DFT results

We ran HSE06 hybrid DFT on the Si_La–N_O center in hexagonal La2O3 (space group P-3m1, #164) (charge +3, spin 1/2, on the O site with 4 La at a mean 2.39 Å, about C1 symmetry, nucleus: La with 7 O at 2.33 to 2.80 Å and 1 N at 3.01 Å, 3.01 Å from the atom with the most spin) and found that its site spin magnetisation (Voronoi-cell integration) is 0.002 electrons and its N_f↑ − N_f↓ in the atom's PAW sphere is 0.001 electrons.